Calculated properties

At the RPBE at r²SCAN's lattice level, Ge on Ga's site next to Li on Ga's site in wurtzite GaN (P63mc) (charge -1, Cs symmetry) shows a mean distance from Li to 4 N neighbours (for the defect's Li) of 2.003 Å.